DFT results

ωB97X-D3(BJ) run on product complex of the gas-phase ligand exchange AlH(CH3)2 + AlH3 → AlH2(CH3) + AlH2(CH3), multiplicity: singlet finished: r(Al–C) of the scissile bond = 3.90 Å, Mayer bond index of the Al-C bond that the reaction cleaves = 0.00, r(Al–H) of the scissile bond = 3.54 Å, Mayer bond index of the Al-H bond that the reaction cleaves = 0.00, r(Al–H) for the bond made in the reaction = 1.58 Å, Al-H Mayer bond order (bond formed by the reaction) = 0.96
rev-vdW-DF2 run on single Rh atom on freestanding monolayer 1H-TaS₂ with an O_S substitutional defect in the upper face (remark: not checked against measurements; a trap on the path costs more to leave) finished: activation energy for passing through the sheet from above, starting from the landing site = 1.99 eV, energy barrier for penetration through the sheet from below, measured from the landing site = 2.57 eV
ωB97M-V//ωB97X-D3(BJ) run on gas-phase reaction SiCl3(CH2CH2CH3) + Si(NH2)4 → Si(NH2)3(NHSiCl2(CH2CH2CH3)) + HCl, second reactant: a molecular model of an amino group; surface modeled: silicon nitride (remark: not checked against measurements) finished: enthalpy change of the reaction at 298 K = 3.3 kJ mol⁻¹, Gibbs free energy of reaction at 100 °C and 1 bar = 13.3 kJ mol⁻¹, Gibbs free energy of reaction at 200 °C and 1 bar = 16.7 kJ mol⁻¹, Gibbs free energy of reaction at 300 °C and 1 bar = 20.2 kJ mol⁻¹, Gibbs free energy of reaction at 400 °C and 1 bar = 23.6 kJ mol⁻¹
PBEsol on HSE06 geometries run on amorphous InGaZn₄O₇ capped with amorphous HfO₂, model's 4 O atoms bonded to two Hf and two Zn in the amorphous HfO2 in a stack (remark: atoms' shifts narrowly missed their lab check; one small model of the interface; includes this model's interface dipole) finished: mean initial-state ΔBE(O 1s) relative to the a-InGaZn₄O₇ interior average = -0.53 eV, min. initial-state O 1s CLS (vs. a-InGaZn₄O₇ interior average) = -0.70 eV, max initial-state ΔE_B(O 1s) relative to the average E_B inside the amorphous InGaZn₄O₇ = -0.29 eV
r²SCAN with HSE06 band edges run on bixbyite In2O3 [Ia-3], interstitial Ag (remark: a lower state may be missing) finished: zero-phonon line for electron capture in charge state +2 = 1.72 eV, relaxation energy for electron capture in charge state +2 = 0.66 eV, mean phonon energy ħω for electron capture at q = +2 = 55 meV, lower limit on the Huang–Rhys factor for electron capture by a center of charge +2 = 12.0, classical activation energy for non-radiative electron capture by a centre of charge +2 = 0.43 eV, FWHM at 300 K of the luminescence from electron capture by a centre of charge +2 = 0.50 eV
r²SCAN+rVV10 run on slab model of the orthorhombic Pbcn Hf₀.₅Zr₀.₅O₂ (100) surface (free-standing, 6 cation layers), uncapped, strained -3% along both in-plane axes, Hf and Zr each occupying every other cation plane, face indexed on a 4.9 × 5.7 × 5.2 Å lattice (remark: not checked against measurements; the film left that phase as it relaxed, and what it became depends on the search) finished: average bond distance in metal layer 1 counting inward from the surface (mean of top and bottom) = 2.080 Å, average bond distance in metal layer 2 counting inward from the surface (mean of top and bottom) = 2.130 Å, average bond distance in metal layer 3 counting inward from the surface (mean of top and bottom) = 2.134 Å
transition-state theory on r²SCAN+rVV10 run on model native oxide of Cu: Cu₂O(100), bridging OH coverage 5.6 per nm², reaction O-[C4H12NSi]* + Ru(EtCp)2 → O-Ru(EtCp)* + [C4H12NSi]EtCp (Ru(EtCp)2 = bis(ethylcyclopentadienyl)ruthenium) at a full inhibitor layer of bis(dimethylamino)dimethylsilane (bound by SiMe2(NMe2)2 + H* → SiC4H12N* + C2H7N; 1.4 per nm²), A = 1.43 nm², P = 10 Pa (remark: not checked against measurements; from a constrained structure, not a true saddle; the final products' energy is unknown; with estimated vibrations) finished: log10(net TOF / s⁻¹) at 150 °C, without competing reactions = -44.7, log10(net TOF / s⁻¹) at 250 °C, without competing reactions = -36.5, log10(net TOF / s⁻¹) at 350 °C, without competing reactions = -30.8
PBE0-D3(BJ)//ωB97X-D3(BJ) run on gas-phase ion-pair formation e⁻ + SiPh → Si⁺ + Ph⁻ + e⁻ (remark: not checked against measurements) finished: E_th (thermochemical, 0 K) = 10.81 eV
optB88-vdW//rev-vdW-DF2 run on elementary step HCHO* + * → CH₂* + O* on Al₃Ti(110) with Al termination (remark: the same calculation in rev-vdW-DF2 missed its lab check) finished: barrier height from the adsorbed reactant to the transition state = 0.43 eV, transition-state level on the energy profile, with the gas-phase reactant as zero = -1.27 eV
r²SCAN+rVV10//rev-vdW-DF2 run on an adlayer of NH2 on Si-terminated tetragonal WSi2(112), 1.24 nm² cell (remark: not checked against measurements) finished: average formation energy per adsorbate with respect to NH₃ and H₂ gases, 0.8 adsorbates/nm² = -1.18 eV
HSE06 run on V_O with added H near the a-SiO₂/a-InGaZnO₄ interface (model 2), 1.8 Å deep in a-SiO₂, measured from interface 2 (remark: one site in one model; the passivant doesn't stay bonded at the defect; includes a wider rearrangement of the stack; its depth differs with its charge; this method missed its lab check) finished: ε(+3/+1) − E_VBM, a-InGaZnO₄ = 2.06 eV
harmonic transition-state theory on r²SCAN+rVV10//rev-vdW-DF2 run on the reaction MoI* + H* → Mo* + HI* on Si-terminated tetragonal MoSi2(112) (remark: the same calculation in rev-vdW-DF2 missed its lab check on barriers) finished: base-10 logarithm of the per-site forward rate constant in s⁻¹ at 200 °C and unit coverages = -15.4, base-10 logarithm of the per-site forward rate constant in s⁻¹ at 300 °C and unit coverages = -10.5, base-10 logarithm of the per-site forward rate constant in s⁻¹ at 400 °C and unit coverages = -7.0, base-10 logarithm of the per-site reverse rate constant in s⁻¹ at 300 °C and unit coverages = 12.4
optB88-vdW//rev-vdW-DF2 run on MoF₂ adspecies on the Si termination of Mo₅Si₃(110) (remark: the same calculation in rev-vdW-DF2 missed its lab check) finished: formation energy referenced to solid Mo and gas-phase HF and H₂ = -1.27 eV
r²SCAN+rVV10//rev-vdW-DF2 run on CH₃N(C)CHCH(O)N(CH)CH₃* → CH₃N(C)CH(O)CHN(C)CH₃* + H* on Co(0001) (remark: the same calculation in rev-vdW-DF2 missed its lab check; its magnetic state may differ from rev-vdW-DF2's) finished: barrier height from the adsorbed reactant to the transition state = 0.36 eV
PBEsol on rescaled r²SCAN geometries run on cubic RuAl [Pm3̄m], free-standing (100) slab, 1.04 nm thick,, 7-atomic-layer slab, Al termination on both surfaces, ordered N overlayer adsorbed on the upper one at a coverage of 5.6 atoms/nm², 300 K, current ∥ [010] (remark: not checked against measurements) finished: Sharvin conductance per unit width = 7.97 G₀/nm, ballistic conductance per unit cross-sectional area = 0.593 ×10¹⁵ S/m², per-area ballistic conductance ratio (G/A)/(G/A)_bulk = 0.463, (σ/τ)/(σ/τ)_bulk at equal constant τ = 0.473, ballistic conductance ratio G/G_clean (same crystallographic direction) = 0.735
transition-state theory on rev-vdW-DF2 with r²SCAN+rVV10's prefactor run on single indium adatom on a bare InAs(110) surface (remark: the same calculation in r2SCAN+rVV10 missed its lab check on barriers) finished: per-path rate constant for hopping in the lowest-barrier direction at 25 °C = 1.9e+09 s⁻¹, per-path rate constant for hopping in the lowest-barrier direction at 100 °C = 7e+09 s⁻¹, per-path rate constant for hopping in the lowest-barrier direction at 250 °C = 3.2e+10 s⁻¹
HSE06 on r²SCAN geometries run on amorphous InGaZnO4 of low density (4.75 g/cm³), Zn atom (bonded to 4 O at 1.88 to 2.13 Å), defect-free, quenched sample 4 (remark: such values missed their lab check; a learned potential made the glass; the sign means little, as η is near 1) finished: C_Q (e²qQ/h) of ⁶⁷Zn = -27.3 MHz
ωB97M-V//ωB97X-D3(BJ) run on dissociation of gaseous NiF₃⁺ into NiF₂ and F⁺ (remark: not checked against measurements; a ground state's spin is unsure) finished: dissociation energy at 0 K = 5.63 eV
r2SCAN run on Ga₂O₃ with an amorphous structure, O atom (bonded to 4 Ga; 2.63 Å from the defect) at interstitial H (charge -1; as H on metal; nearest metals Ga at 1.6 Å, Ga at 2.4 Å, Ga at 2.6 Å, Ga at 2.9 Å and Ga at 2.9 Å) (remark: such values missed their lab check; a learned potential made the glass; the structure isn't a minimum in HSE06; usually not the lowest form at this charge; the sign means little, as η is near 1) finished: ¹⁷O quadrupolar coupling constant C_Q = -2.92 MHz, η (EFG) = 0.90
r2SCAN run on amorphous InGaZnO_x (In/Ga/Zn molar ratio 5/1/6), O atom (bonded to 2 In and 2 Zn; 3.15 Å from the defect) at interstitial H (charge -1; as a hydroxyl; nearest metals Zn at 2.1 Å, In at 2.4 Å, Zn at 2.5 Å, Zn at 2.6 Å and Zn at 2.9 Å) (remark: such values missed their lab check; a learned potential made the glass; the structure isn't a minimum in HSE06; it may ionize in a larger cell; metals trap two of the electrons, and in HSE06 such forms are almost never as stable as charge +1; includes a lasting rearrangement of the glass) finished: ¹⁷O quadrupolar coupling constant C_Q = -2.59 MHz, η (EFG) = 0.54
LAK + Boltzmann transport with a constant mean free path run on hexagonal Zr₅ZnSn₃ [P6₃/mcm], DFT-r2SCAN optimised crystal structure (remark: the same calculation in r2SCAN missed its lab check; so anisotropic that a polycrystal's value can lie far from the mean) finished: 295 K ordinary Hall coeff. (low field, B along a, − for electrons, + for holes) = -3.55 ×10⁻¹⁰ m³/C, low-field ordinary Hall coeff. (295 K, B ∥ c, n-type negative) = 12.2 ×10⁻¹⁰ m³/C, direction-averaged ordinary low-field Hall coefficient R_H at 295 K (negative for electrons) = 1.71 ×10⁻¹⁰ m³/C
scalar-relativistic r²SCAN run on an isolated pair of neutral Se and Kr atoms, lowest electronic state found, spin-unrestricted finished: ⟨S**2⟩ at r = 0.7 Å = 0.00, ⟨S**2⟩ at r = 0.8 Å = 0.00, ⟨S**2⟩ at r = 0.9 Å = 0.00, ⟨S**2⟩ at r = 1 Å = 0.00, ⟨S**2⟩ at r = 1.1 Å = 0.00, ⟨S**2⟩ at r = 1.2 Å = 0.00
PBEsol ΔSCF on r²SCAN+rVV10 geometries run on clean NiAl(110) slab, C atom (bonded to 3 H and C; 3.7 Å above the adsorbate-free surface's top heavy atom) of intact adsorbed iPrOH, at a coverage of 1.08/nm² (remark: not checked against measurements; the hole is probably overscreened in this small cell) finished: core-level C 1s binding-energy shift (relative to C bonded to 3 H and C in gaseous iPrOH, after adding the adsorbate-free surface's work function) = -0.51 eV
optB88-vdW//rev-vdW-DF2 run on breakdown of CHCCHCC already adsorbed on molybdenum (110) into CHCCH* and C2* (remark: the same calculation in rev-vdW-DF2 missed its lab check; the barrier may be too low, as DFT didn't follow the whole path) finished: barrier height from the adsorbed reactant to the transition state = 0.97 eV